* 2-atom Au cluster on TiN(111) terminated by a complete NH layer at the positions of the next N layer, putative global minimum, unreacted with the surface: RPBE (remark: the same calculation in r2SCAN+rVV10 missed its lab check; an idealized termination) island binding energy per atom with respect to well-separated adatoms (> 0 if bound) 0.20 eV, energy cost of splitting off one atom as an isolated adatom 0.39 eV, energy per atom relative to the bulk metal 1.13 eV, cohesive energy per atom of the adsorbed cluster, including its bonding to the surface, vs. free atoms (positive = bound) 1.33 eV
* adsorbed Ag5 cluster on fully H-capped 4H-SiC(0001) (one Si–H bond per top-layer Si), putative global minimum, unreacted with the surface: r²SCAN+rVV10 (remark: this method missed its lab check; the flat form isn't level) island binding energy per atom with respect to well-separated adatoms (> 0 if bound) 1.20 eV, energy cost of splitting off one atom as an isolated adatom 1.50 eV, energy per atom relative to the bulk metal 1.60 eV, cohesive energy per atom of the adsorbed cluster, including its bonding to the surface, vs. free atoms (positive = bound) 1.57 eV, dissociation energy into adsorbed 3-atom and 2-atom clusters 1.65 eV
* Ta_2/ML-WS₂ (ML = monolayer), putative global minimum, unreacted with the surface: rev-vdW-DF2 (remark: the same calculation in r2SCAN+rVV10 missed its lab check; a much lower form may have been missed; rests on an intact structure that is metastable against reacting with the surface) island binding energy per atom with respect to well-separated adatoms (> 0 if bound) 1.45 eV, energy cost of splitting off one atom as an isolated adatom 2.90 eV, energy per atom relative to the bulk metal 4.56 eV, cohesive energy per atom of the adsorbed cluster, including its bonding to the surface, vs. free atoms (positive = bound) 3.70 eV
* Ir_3 cluster on the clean RuAl(110) surface, putative global minimum, unreacted with the surface: RPBE (remark: the same calculation in r2SCAN+rVV10 missed its lab check) island binding energy per atom with respect to well-separated adatoms (> 0 if bound) 0.42 eV, energy cost of splitting off one atom as an isolated adatom 0.47 eV, energy per atom relative to the bulk metal 0.80 eV, cohesive energy per atom of the adsorbed cluster, including its bonding to the surface, vs. free atoms (positive = bound) 5.73 eV
* 3-atom silver cluster on the bare (001) face of β-Mo₂N, putative global minimum, unreacted with the surface: RPBE (remark: the same calculation in r2SCAN+rVV10 missed its lab check) island binding energy per atom with respect to well-separated adatoms (> 0 if bound) -0.10 eV, energy per atom relative to the bulk metal 0.16 eV, cohesive energy per atom of the adsorbed cluster, including its bonding to the surface, vs. free atoms (positive = bound) 1.86 eV
* a 3-atom Bi cluster on monolayer h-BN, lowest form found, unreacted with the surface: rev-vdW-DF2 (remark: the same calculation in r2SCAN+rVV10 missed its lab check) island binding energy per atom with respect to well-separated adatoms (> 0 if bound) 1.71 eV, energy cost of splitting off one atom as an isolated adatom 2.22 eV, cohesive energy per atom of the adsorbed cluster, including its bonding to the surface, vs. free atoms (positive = bound) 1.89 eV
* Fe_5/ML-WSe₂ (ML = monolayer), putative global minimum, unreacted with the surface: GGA-PBEsol (remark: the same calculation in r2SCAN+rVV10 missed its lab check) island binding energy per atom with respect to well-separated adatoms (> 0 if bound) 1.14 eV, energy cost of splitting off one atom as an isolated adatom 1.42 eV, energy per atom relative to the bulk metal 2.40 eV, cohesive energy per atom of the adsorbed cluster, including its bonding to the surface, vs. free atoms (positive = bound) 3.26 eV
* a 3-atom Pd cluster on bare monoclinic HfO2(-111), lowest form found, unreacted with the surface: GGA-PBEsol (remark: the same calculation in r2SCAN+rVV10 missed its lab check) island binding energy per atom with respect to well-separated adatoms (> 0 if bound) 0.38 eV, energy cost of splitting off one atom as an isolated adatom 0.88 eV, energy per atom relative to the bulk metal 1.75 eV, cohesive energy per atom of the adsorbed cluster, including its bonding to the surface, vs. free atoms (positive = bound) 2.69 eV
* a 4-atom Cu cluster on monolayer MoS2, lowest form found, unreacted with the surface: r²SCAN+rVV10 (remark: this method missed its lab check) island binding energy per atom with respect to well-separated adatoms (> 0 if bound) 0.64 eV, energy cost of splitting off one atom as an isolated adatom 1.13 eV, energy per atom relative to the bulk metal 1.72 eV, cohesive energy per atom of the adsorbed cluster, including its bonding to the surface, vs. free atoms (positive = bound) 2.42 eV, dissociation energy into adsorbed 2-atom and 2-atom clusters 1.56 eV
* a 5-atom Cu cluster on Si(100)-(2×1), with one Cl on each dimer atom, lowest form found, unreacted with the surface: r²SCAN+rVV10 (remark: this method missed its lab check; an atom lies within the surface; rests on an intact structure that is metastable against reacting with the surface) island binding energy per atom with respect to well-separated adatoms (> 0 if bound) 0.66 eV, energy cost of splitting off one atom as an isolated adatom 0.92 eV, energy per atom relative to the bulk metal 1.26 eV, cohesive energy per atom of the adsorbed cluster, including its bonding to the surface, vs. free atoms (positive = bound) 2.88 eV, dissociation energy into adsorbed 3-atom and 2-atom clusters 1.05 eV
* 5-atom W nucleus on a Mo(110) substrate, putative global minimum, unreacted with the surface: RPBE (remark: the same calculation in r2SCAN+rVV10 missed its lab check) island binding energy per atom with respect to well-separated adatoms (> 0 if bound) 0.49 eV, energy cost of splitting off one atom as an isolated adatom 0.44 eV, energy per atom relative to the bulk metal 1.08 eV, cohesive energy per atom of the adsorbed cluster, including its bonding to the surface, vs. free atoms (positive = bound) 6.57 eV, dissociation energy into adsorbed 3-atom and 2-atom clusters 0.99 eV
* a 3-atom Al cluster on Ru(0001), with a quarter layer of O in hcp hollows (2×2), lowest form found, unreacted with the surface: r²SCAN+rVV10 (remark: this method missed its lab check; rests on an intact structure that is metastable against reacting with the surface; the slab's magnetism may be an artefact) island binding energy per atom with respect to well-separated adatoms (> 0 if bound) 0.10 eV, energy cost of splitting off one atom as an isolated adatom 0.32 eV, energy per atom relative to the bulk metal -0.47 eV, cohesive energy per atom of the adsorbed cluster, including its bonding to the surface, vs. free atoms (positive = bound) 4.21 eV
* Ru2 cluster on a (101)-oriented α-cristobalite SiO₂ substrate with an areal density of 4.9 Si-CH₃/nm², putative global minimum, unreacted with the surface: r²SCAN+rVV10 (remark: this method missed its lab check; may include a change of the surface itself; rests on an intact structure that is metastable against reacting with the surface) island binding energy per atom with respect to well-separated adatoms (> 0 if bound) 0.99 eV, energy cost of splitting off one atom as an isolated adatom 1.98 eV, energy per atom relative to the bulk metal 4.88 eV, cohesive energy per atom of the adsorbed cluster, including its bonding to the surface, vs. free atoms (positive = bound) 1.79 eV
* Ta_6 cluster on the clean MgO(100) surface, putative global minimum, unreacted with the surface: rev-vdW-DF2 (remark: the same calculation in r2SCAN+rVV10 missed its lab check) island binding energy per atom with respect to well-separated adatoms (> 0 if bound) 3.70 eV, energy per atom relative to the bulk metal 2.65 eV, cohesive energy per atom of the adsorbed cluster, including its bonding to the surface, vs. free atoms (positive = bound) 5.61 eV, dissociation energy into adsorbed 4-atom and 2-atom clusters 5.17 eV, dissociation energy into adsorbed 3-atom and 3-atom clusters 6.92 eV
* Ag_4 cluster on the clean AlN(10-10) surface, putative global minimum, unreacted with the surface: r²SCAN+rVV10 (remark: this method missed its lab check) island binding energy per atom with respect to well-separated adatoms (> 0 if bound) 0.69 eV, energy cost of splitting off one atom as an isolated adatom 1.00 eV, energy per atom relative to the bulk metal 0.80 eV, cohesive energy per atom of the adsorbed cluster, including its bonding to the surface, vs. free atoms (positive = bound) 2.37 eV, dissociation energy into adsorbed 2-atom and 2-atom clusters 0.40 eV
* a 3-atom Ir cluster on bare InP(110), lowest form found, including any reaction with the surface: r²SCAN+rVV10 (remark: this method missed its lab check; an atom lies within the surface; may include a change of the surface itself; it reacts with the surface, and a lower structure may well be missing) island binding energy per atom with respect to well-separated adatoms (> 0 if bound) 1.51 eV
* a 6-atom Ag cluster on bare Ge(100), with buckled dimers (p(2×2)), lowest form found, unreacted with the surface: r²SCAN+rVV10 (remark: this method missed its lab check; may include a change of the surface itself) island binding energy per atom with respect to well-separated adatoms (> 0 if bound) 0.40 eV
* a 4-atom Ag cluster on bare ZrN(100), lowest form found, unreacted with the surface: RPBE (remark: the same calculation in r2SCAN+rVV10 missed its lab check; a larger cell may hold a lower, longer shape) island binding energy per atom with respect to well-separated adatoms (> 0 if bound) 0.11 eV, energy cost of splitting off one atom as an isolated adatom 0.44 eV, energy per atom relative to the bulk metal 0.44 eV, cohesive energy per atom of the adsorbed cluster, including its bonding to the surface, vs. free atoms (positive = bound) 1.58 eV, dissociation energy into adsorbed 2-atom and 2-atom clusters 0.54 eV
* Ir_3 supported on β-Si₃N₄ (10-10) with 4.5 NH₂ per nm² and 4.5 NH per nm², putative global minimum, unreacted with the surface: GGA-PBEsol (remark: the same calculation in r2SCAN+rVV10 missed its lab check; an atom lies within the surface; may include a change of the surface itself; rests on an intact structure that is metastable against reacting with the surface) island binding energy per atom with respect to well-separated adatoms (> 0 if bound) 1.42 eV, energy cost of splitting off one atom as an isolated adatom 2.86 eV
* supported Al_6 cluster on bare α-Al₂O₃(0001), putative global minimum, unreacted with the surface: HSE06+D3(BJ)//r²SCAN+rVV10 (remark: the same calculation in r2SCAN+rVV10 missed its lab check) island binding energy per atom with respect to well-separated adatoms (> 0 if bound) 0.59 eV, cohesive energy per atom of the adsorbed cluster, including its bonding to the surface, vs. free atoms (positive = bound) 3.31 eV, dissociation energy into adsorbed 4-atom and 2-atom clusters 1.52 eV
* a 2-atom Cu cluster on bare wurtzite ZnO(10-10), lowest form found, unreacted with the surface: GGA-PBEsol (remark: the same calculation in r2SCAN+rVV10 missed its lab check) island binding energy per atom with respect to well-separated adatoms (> 0 if bound) 0.66 eV, energy cost of splitting off one atom as an isolated adatom 1.32 eV, energy per atom relative to the bulk metal 1.49 eV, cohesive energy per atom of the adsorbed cluster, including its bonding to the surface, vs. free atoms (positive = bound) 2.59 eV
* cluster of 3 Co atoms on graphene, putative global minimum, unreacted with the surface: rev-vdW-DF2 (remark: the same calculation in r2SCAN+rVV10 missed its lab check) island binding energy per atom with respect to well-separated adatoms (> 0 if bound) 1.24 eV, energy cost of splitting off one atom as an isolated adatom 1.96 eV, energy per atom relative to the bulk metal 2.77 eV, cohesive energy per atom of the adsorbed cluster, including its bonding to the surface, vs. free atoms (positive = bound) 2.40 eV
* cluster of 6 ruthenium atoms on an octahedrally coordinated (1T) PtSe₂ monolayer, putative global minimum, unreacted with the surface: r²SCAN+rVV10 (remark: this method missed its lab check; rests on an intact structure that is metastable against reacting with the surface) island binding energy per atom with respect to well-separated adatoms (> 0 if bound) 1.11 eV, energy cost of splitting off one atom as an isolated adatom 1.97 eV, energy per atom relative to the bulk metal 2.53 eV, cohesive energy per atom of the adsorbed cluster, including its bonding to the surface, vs. free atoms (positive = bound) 4.14 eV, dissociation energy into adsorbed 4-atom and 2-atom clusters 3.38 eV, dissociation energy into adsorbed 3-atom and 3-atom clusters 3.53 eV
* Rh_4 on clean rutile TiO₂(110), putative global minimum, unreacted with the surface: r²SCAN+rVV10 (remark: this method missed its lab check; depends on the slab's thickness) island binding energy per atom with respect to well-separated adatoms (> 0 if bound) 1.03 eV, energy cost of splitting off one atom as an isolated adatom 1.66 eV, energy per atom relative to the bulk metal 2.11 eV, cohesive energy per atom of the adsorbed cluster, including its bonding to the surface, vs. free atoms (positive = bound) 3.68 eV, dissociation energy into adsorbed 2-atom and 2-atom clusters 1.59 eV
* cluster of 3 Ni atoms on adsorbate-free tetragonal W₂N(001) isostructural with β-Mo₂N, putative global minimum, unreacted with the surface: GGA-PBEsol (remark: the same calculation in r2SCAN+rVV10 missed its lab check; rests on an intact structure that is metastable against reacting with the surface; the surface is metastable, as it has a lower form) island binding energy per atom with respect to well-separated adatoms (> 0 if bound) 0.02 eV, energy cost of splitting off one atom as an isolated adatom 0.54 eV, energy per atom relative to the bulk metal 0.20 eV, cohesive energy per atom of the adsorbed cluster, including its bonding to the surface, vs. free atoms (positive = bound) 5.26 eV
* 6-atom Pt nucleus on a Cu(100) substrate, putative global minimum, unreacted with the surface: GGA-PBEsol (remark: the same calculation in r2SCAN+rVV10 missed its lab check; a larger cell may hold a lower, longer shape; rests on an intact structure that is metastable against reacting with the surface) island binding energy per atom with respect to well-separated adatoms (> 0 if bound) 0.42 eV, energy cost of splitting off one atom as an isolated adatom 0.51 eV, energy per atom relative to the bulk metal 0.40 eV, dissociation energy into adsorbed 4-atom and 2-atom clusters 0.95 eV, dissociation energy into adsorbed 3-atom and 3-atom clusters 0.41 eV
* Ag5 on θ-TaN(0001) terminated by a full NH layer in place of the next N, putative global minimum, unreacted with the surface: r²SCAN+rVV10 (remark: this method missed its lab check; a larger cell may hold a lower, longer shape; the program warned about an electronic state; the slab's magnetism may be an artefact; an idealized termination) island binding energy per atom with respect to well-separated adatoms (> 0 if bound) 1.25 eV, energy cost of splitting off one atom as an isolated adatom 1.77 eV, energy per atom relative to the bulk metal 1.39 eV, cohesive energy per atom of the adsorbed cluster, including its bonding to the surface, vs. free atoms (positive = bound) 1.78 eV, dissociation energy into adsorbed 3-atom and 2-atom clusters 1.37 eV
* cluster of 2 tungsten atoms on an octahedrally coordinated (1T) SnS₂ monolayer, lowest-energy structure found, surface reactions included: r²SCAN+rVV10 (remark: this method missed its lab check; it reacts with the surface, and a lower structure may well be missing) island binding energy per atom with respect to well-separated adatoms (> 0 if bound) 0.56 eV, energy per atom relative to the bulk metal 1.38 eV, cohesive energy per atom of the adsorbed cluster, including its bonding to the surface, vs. free atoms (positive = bound) 6.98 eV
* 4-atom Co nucleus on an Al(111) substrate, putative global minimum, unreacted with the surface: RPBE (remark: the same calculation in r2SCAN+rVV10 missed its lab check; a larger cell may hold a lower, longer shape; rests on an intact structure that is metastable against reacting with the surface) island binding energy per atom with respect to well-separated adatoms (> 0 if bound) 0.44 eV, energy cost of splitting off one atom as an isolated adatom 0.46 eV, energy per atom relative to the bulk metal 0.79 eV, cohesive energy per atom of the adsorbed cluster, including its bonding to the surface, vs. free atoms (positive = bound) 3.56 eV, dissociation energy into adsorbed 2-atom and 2-atom clusters 0.81 eV